Simulation summary

At the rev-vdW-DF2 level, the reaction Ir(hfac)(CO)2* + O* → Ir(hfac)(CO)* + CO2* on Ir(111) precovered with 5.0 O per nm² (1.61 nm² cell, hfac: hexafluoroacetylacetonate) (remark: the barrier may be far too high, as the path may not begin at the reactant's lowest pose; the barrier may be too low, as DFT didn't follow the whole path; DFT didn't follow the whole path) shows an Ir-C bond length in the transition state (breaking bond) of 2.69 Å, a transition-state C–O distance for the bond being formed of 1.90 Å, a magnitude of the TS imaginary frequency with the slab atoms held fixed of 406 cm-1, a net QTAIM charge on the adsorbate in the transition state of -0.75 e and a ΔZPE‡ (forward) of -0.03 eV.